HSE06 on r²SCAN geometries gives an In atom (bonded to 5 O and 1 H; to 6 O without the defect; 2.11 Å from the defect) at an O vacancy holding one H (charge +1; as H on metal; the missing O was bonded to 3 In and 1 Ga; nearest metals Ga at 1.9 Å, In at 2.2 Å, In at 2.4 Å, In at 2.6 Å and Ga at 3.6 Å) in amorphous InGaZnO4 (remark: such values missed their lab check, which had only other elements; a learned potential made the glass) a quadrupole coupling C_Q of ¹¹⁵In of 194 MHz.